{"formula": "zinc blende cadmium selenide", "sg": "No. 216", "case": "under biaxial strain of +3% in the (111) plane", "xc": "SevenNet-0 (machine-learned potential)", "energy relative to the unstrained structure [meV per atom]": 11.23, "⟨σ∥⟩ (tension positive) [GPa]": 1.953}